formula	space group	system	method	remark	result
(110) β-AlLi surface	-	4.5 Å thin film	GGA-PBE	-	surface energy γ 0.69 J m-2
AlGa₄As₅	R3m	neutral vacant Ga site (site 1 of 4), 40-atom supercell, elemental reference states	PBE+D3(BJ)	doubtful: it includes the strain energy of another functional's geometry	defect formation enthalpy ΔHf 3.00 eV
Ge3Si3N8	P-6	-	LAK	-	calculated largest gap near EF 4.107 eV; calculated energy separation between the highest filled and lowest empty states 4.107 eV
monoclinic HfO2	P21/c	(001) surface, 10.4 Å film	GGA-PBEsol	-	mean nearest-neighbour distance 2.004 Å; film thickness (nucleus to nucleus) 9.895 Å; shortest nearest-neighbor distance 1.945 Å